First-principles data

PBE run on Ni2PaB2C [I4/mmm], compare: mixture finished: E_g (PBE) = 0.00 eV